Computed values

CdZn4S4Se in R3m; PBE; directional harmonic mean hole mass ⟨1/m_h*⟩⁻¹ 0.412 m₀; modulus of rigidity (Hill average) 26.45 GPa; isotropic Young's modulus in the Voigt–Reuss–Hill (VRH) scheme 69.46 GPa; stiffness matrix element C11 97.62 GPa; stiffness matrix element C12 46.05 GPa
TaNbC2 in P-3m1; PBE; theoretical energy gap 0.00 eV